Computed values

Formula; Space group; Case; Functional; Remark; Result
atomic I adsorbed on Si-terminated NbSi2(10-12); -; -; r2SCAN+rVV10//rev-vdW-DF2; the same calculation in rev-vdW-DF2 missed its lab check on binding energies; "harmonic free energy of adsorption at 10 Pa and 200 °C -1.89 eV; harmonic free energy of adsorption at 10 Pa and 300 °C -1.68 eV; harmonic free energy of adsorption at 10 Pa and 400 °C -1.48 eV"
electron-induced dipolar dissociation of gaseous AlCl(NH2) into Cl⁻ and Al(NH2)⁺; -; -; ωB97M-V//ωB97X-D3(BJ); not checked against measurements; 0 K thermochemical threshold energy 8.06 eV
the gas-phase dissociative electron attachment e⁻ + TiH3(SH) → TiH3 + SH⁻; -; -; CCSD(T)//ωB97X-D3(BJ); not checked against measurements; 0 K thermochemical threshold energy 1.12 eV
amorphous Si3N4 with 4.3 NH2 and 4.3 NH per nm², carrying the product of N-H* + Mo(NtBu)2(NMe2)2 → N-Mo(NtBu)2(NMe2)* + HNMe2; -; reaction Mo(NtBu)2(NMe2)* + H2 → MoH(NtBu)2* + HNMe2, 2.33 nm² cell; HSE06-D3(BJ)//r2SCAN+rVV10; "not checked against measurements; its edge-sharing tetrahedra may be unusually reactive; one patch of a glass that a learned potential made; the reference surface relaxed to a lower form; the slab has a lower form"; "ETS relative to the separated reactants 1.27 eV; final-state energy with products adsorbed, relative to reactants at infinite separation 0.09 eV; reaction energy to the fully separated products, referenced to the separated reactants 0.65 eV; E_des of the gaseous product 0.56 eV"
Σ75 (7-51)[11-2] symmetric tilt grain boundary in fcc Au; -; -; RPBE; "not checked against measurements; a lower structure may exist; the work of separation may be too high; may not be converged; may depend on the cell's size; the boundary is a wide layer"; interfacial work of separation 1.10 J/m^2
2H-MoSe2 (P63/mmc) with 12.5% of the Mo atoms replaced by Nb (2.0×10²¹ cm⁻³); -; layered bulk, neutral dopants in a periodic supercell, undoped r2SCAN+rVV10 lattice parameters, without SOC; LAK on r2SCAN+rVV10 geometries; the same calculation in HSE06 missed its lab check; calculated hole-induced band gap change in the pristine host (jellium model, equal carrier density) 0.002 eV
first intermediate in the aqueous cleavage of the Mo-O bond of MoO2(OH)-OMoO2OH (a cluster model of MoO3) by H2O2 (keeping its O-O bond); -; "3 further explicit waters, etchant at 1 mol/L, a path on which the metal first binds the new group; at this point: with the bond whole and a new group other than water on the metal"; ωB97M-V/SMD//B3LYP-D4; -; "Wiberg bond index of the Mo–O bond to the leaving group 0.81; IAO partial charge of the central Mo 1.93 e; IAO charge on the leaving O -0.82 e"
AlN(0001) with 3/4 ML NH2 and 1/4 ML NH3 on the top-layer Al atoms; -; reaction N-H* + Mo(NMe2)4 → N-Mo(NMe2)3* + HNMe2 (Mo(NMe2)4 = tetrakis(dimethylamido)molybdenum), 1.00 nm² surface unit cell; r2SCAN+rVV10; "a structure isn't fully relaxed; the polar slab has an unscreened field"; d(Mo–N) of the new bond in the product 2.27 Å
O interstitial in a TaN(001)-electroded amorphous HfO2 stack with 4.8 extra O atoms per nm² of area; -; at interface 1, 9.7 Å from the electrode's outer plane, in amorphous HfO2, 8.0×10¹³ per cm²; LAK; "one site in one model; includes a wider rearrangement of the stack; a lone defect's would differ; only one void was searched; not checked against measurements"; formation energy at the Fermi energy of the electrode, using the O2 molecule as the chemical potential reference -3.91 eV
unsaturated bond on a Si atom bonded to three O atoms, close to the interface of SiO2 on Si(111); -; 4.8 Å into the amorphous SiO2 from interface 2, total charge 0, reaction: Si• + H2 → Si-H + H; r2SCAN meta-GGA; "one path at one site in one model; the same calculation in HSE06 missed its lab check"; "ΔEIS vs. DB⁰ + H2(g) 0.11 eV; energy of the transition state with respect to the neutral dangling bond plus free H2 0.46 eV; relative energy of the final state (zero: separated neutral dangling bond and H2 gas molecule) 0.31 eV; ΔE of reaction, isolated reactants to isolated products 0.38 eV"
a-InGaZnO (In:Ga:Zn = 10:1:1); -; O atom (neighbours In at 2.06 Å (which has 5 O), In at 2.08 Å (6 O), In at 2.13 Å (5 O)), quenched structure 1, no defects, broadening of 1 eV, energy axis shifted so the ZnO peak matches experiment; r2SCAN with half a core hole; "not checked against measurements; a learned potential made the glass"; "oxygen K-edge photoabsorption cross section at peak 1 of 3 1.30 Mb; peak absorption cross section at the oxygen K edge (2nd peak out of 3) 0.80 Mb; photoabsorption cross-section σ at the 3rd of 3 O K-edge peaks 0.60 Mb"
reaction Ru(acac)3* → Ru(CH3C(O)CHC(CH2)O)(acac)2* + H* on Ru(0001) precovered with 3.8 NH per nm²; -; 1.59 nm² cell, acac: acetylacetonate; RPBE//rev-vdW-DF2; -; ETS(covered) − ETS(clean), both relative to the gas phase 1.08 eV
the gas-phase dissociation S(OH)(OiPr)⁻ (rearranged) → S(OH) + OiPr⁻; -; -; ωB97M-V//ωB97X-D3(BJ); not checked against measurements; dissociation energy (T = 0 K) 2.27 eV
surface reaction CCHCHCHCHO* + O* ⟶ CCHCHCHCO* + OH* on the Ni(111) slab; -; -; harmonic transition-state theory on r2SCAN+rVV10//rev-vdW-DF2; the same calculation in rev-vdW-DF2 missed its lab check on barriers; "base-10 logarithm of the per-site forward rate constant in s⁻¹ at 200 °C and unit coverages 0.5; base-10 logarithm of the per-site forward rate constant in s⁻¹ at 300 °C and unit coverages 2.8; base-10 logarithm of the per-site forward rate constant in s⁻¹ at 400 °C and unit coverages 4.5; log10 of the reverse rate coefficient in s⁻¹ per surface site at 300 °C, for unit coverages of the reacting species 0.6"
amorphous InGaZnO4 quenched at 3 K/ps; -; "Zn atom (bonded to 4 O; to 5 O without the defect; 2.67 Å from the defect) at an O vacancy (charge 0; the missing O was bonded to 1 In, 1 Ga and 2 Zn; nearest metals In at 1.5 Å, Ga at 1.8 Å, Zn at 2.2 Å, Zn at 2.7 Å and Ga at 3.5 Å)"; LAK on r2SCAN geometries; "such values missed their lab check; a learned potential made the glass; includes a lasting rearrangement of the glass"; zinc-67 quadrupolar coupling C_Q 32.7 MHz
heavily bismuth-doped SiGe (F-43m, 1.5×10²¹ dopant atoms/cm³ on 6.25% of the germanium sites); -; ordered alloy supercell, periodic charge-neutral doping, pristine r2SCAN lattice constants, SOC not included; TASK on r2SCAN geometries; not checked against measurements; "position of the L conduction-band minimum relative to Ec before doping 0.541 eV; doping-induced shift of the L valley relative to the conduction band edge 0.088 eV"
interstitial molecular N2 in amorphous In-Ga-Zn-O with In:Ga:Zn of 4:1:1; -; site next to a void, relaxing at q = 0 to an N2 molecule with one N–Zn bond of 2.42 Å and no metal bond on the other N, Fermi level at the CBM, referenced to gas-phase N2; HSE06 hybrid DFT; "a learned potential made the glass; not checked against measurements; without dispersion; one site in one model"; defect formation energy, q = 0 1.27 eV
hexagonal SiC; P63mc; 4H polytype, (11-20) biaxial tension, equal in-plane strains, zero stress normal to the plane; r2SCAN meta-GGA; -; "length of the most stretched Si–C bond at 10% biaxial strain 2.089 Å; length of the most stretched Si–C bond at 12% biaxial strain 2.139 Å; length of the most stretched Si–C bond at 14% biaxial strain 2.190 Å; length of the most stretched Si–C bond at 16% biaxial strain 2.244 Å; length of the most stretched Si–C bond at 18% biaxial strain 2.297 Å; length of the most stretched Si–C bond at 20% biaxial strain 2.349 Å"
OH- and H-passivated Si(100)-2×1 (one of each per dimer, OH lining one side of the row and H the other); -; "O atom (in a molecule with no bond to the surface; bonded to H and C; accepting an H bond from O, donating an H bond to O) of intact adsorbed MeOH, areal coverage of 0.85 per square nanometer"; PBEsol ΔSCF on r2SCAN+rVV10 geometries; -; O 1s core ionization energy (relative to the vacuum level of the surface with no adsorbate, calibrated using one experimental peak) 537.40 eV
isolated neutral Ta–Os diatomic system; -; spin-polarized (unrestricted), lowest state found; scalar-relativistic r2SCAN; -; "excess of α over β electrons at an interatomic distance of 0.45 Å 1; excess of α over β electrons at an interatomic distance of 0.5 Å 1; excess of α over β electrons at an interatomic distance of 0.7 Å 3; excess of α over β electrons at an interatomic distance of 0.8 Å 3; excess of α over β electrons at an interatomic distance of 0.9 Å 3; excess of α over β electrons at an interatomic distance of 1.2 Å 1"
CH2CCH* dissociation into CH2C* and CH* on the Al-terminated θ-CuAl2(001) surface; -; -; optB88-vdW//rev-vdW-DF2; the same calculation in rev-vdW-DF2 missed its lab check; energy barrier for the surface reaction from the adsorbed initial state 1.77 eV
[GeF3(OH)3]²⁻ in aqueous solution; -; octahedral, S = 0; B3LYP-D4/C-PCM with no outer waters; -; "shortest Ge–F bond length 1.874 Å; largest germanium–fluorine bond distance 1.893 Å; shortest germanium–hydroxide bond length 1.874 Å; longest Ge–OH bond 1.888 Å"
amorphous In-Ga oxide (In:Ga = 1:1); -; "O atom (neighbours In at 2.05 Å (which has 6 O), In at 2.05 Å (4 O), In at 2.14 Å (7 O), Ga at 2.25 Å (5 O); 3.05 Å from the defect) at an O vacancy (charge +1; the missing O was bonded to 3 In; nearest metals In at 2.0 Å, In at 2.0 Å, In at 2.4 Å, Ga at 3.2 Å and In at 3.5 Å)"; LAK on r2SCAN geometries; "not checked against measurements; a learned potential made the glass; this form is never the stable one in HSE06"; "A_iso(¹⁷O) -58.6 MHz; principal value of A(¹⁷O) with the smallest magnitude -48.8 MHz; principal value of A(¹⁷O) with the second-largest magnitude -49.0 MHz; largest-magnitude principal component of the oxygen-17 hyperfine interaction -78.1 MHz"
HfSiO4; I41/amd; B on Si's site next to interstitial H, charge 0, C1 symmetry, local vibrational mode: the 3rd highest of 4; r2SCAN meta-GGA; "its lab check passed, but had no case like this; may lie within the host's longitudinal optical band"; "harmonic frequency 1131 cm⁻¹; harmonic vibrational frequency with the defect's ¹¹B replaced by ¹⁰B 1159 cm⁻¹"
loss of one H atom from adsorbed CH3CHC(O)CHCHCHCH to the Rh(111) surface, leaving CH3CHC(O)CHCHCHC* and H*; -; -; r2SCAN+rVV10//rev-vdW-DF2; "not checked against measurements; the slab's lower magnetic state isn't used"; reaction energy with each species adsorbed separately -0.15 eV
α-cristobalite SiO2(101) with 4.9 Q³ silanols/nm²; -; "C atom (in a molecule with no bond to the surface; bonded to 2 O and C) of intact adsorbed tBuCOOH, areal coverage of 0.61 per square nanometer"; PBEsol ΔSCF on r2SCAN+rVV10 geometries; its lab check passed, but had no case like this; C 1s core ionization energy (relative to the vacuum level of the surface with no adsorbate, calibrated using one experimental peak) 294.57 eV
the gas-phase dissociative ionization e⁻ + PMe2Ph → PMePh + CH3⁺ + 2 e⁻; -; -; r2SCAN-D4//ωB97X-D3(BJ); not checked against measurements; 0 K thermochemical threshold energy 12.79 eV
gas-phase dissociation BCl3(NMe3) → BCl3 + NMe3; -; -; B2GP-PLYP-D3(BJ)//ωB97X-D3(BJ); not checked against measurements; bond dissociation energy (BDE) at 0 K 1.34 eV
monoclinic P21/c Hf0.5Zr0.5O2 co-doped with Y (9.38%) and P (9.38%) on the cation sublattice; -; zero pressure, one Hf13Zr13Y3P3O64 SQS; r2SCAN+rVV10; "not checked against measurements; a more distorted form of the stress-free monoclinic phase is lower"; "polycrystalline bulk modulus in the Hill approximation 168 GPa; polycrystalline shear modulus in the Hill approximation 69 GPa"
initially bare amorphous HfO2, after replacing 7.5 O per nm² by 2 Cl each; -; 1.20 nm² cell; r2SCAN+rVV10; "a rebuilt layer, which a real surface needn't reach; one patch of a glass that a learned potential made; the slab may be too thin"; "pre-modification mean Bader charge, lifted surface Hf bonded to 6 added Cl 2.67 e; mean Bader charge after the modification, lifted surface Hf bonded to 6 Cl of the added atoms 2.46 e"
hcp Cd; -; r2SCAN-optimized geometry; r2SCAN with spin–orbit coupling; -; average carrier speed at the Fermi level 15.8 ×10⁵ m/s
zincblende SiGe; -; selenium substitutional on silicon (Se_Si), ordered compound, not a random alloy, M_tot(q = +1) = 1 μB, M_tot(q = 0) = 0 μB; HSE06 hybrid DFT; such values missed their lab check; "reorganisation energy λ for q = +1, starting at the q = 0 equilibrium geometry 0.02 eV; Huang-Rhys parameter for charge state +1, from the relaxed geometry of charge state 0 0.92; ħω_eff, charge state q = +1, along the +1/0 configuration coordinate 27 meV; reorganisation energy λ for q = 0, starting at the q = +1 equilibrium geometry 0.02 eV; Huang-Rhys parameter for charge state 0, from the relaxed geometry of charge state +1 0.90; ħω_eff, charge state q = 0, along the +1/0 configuration coordinate 27 meV"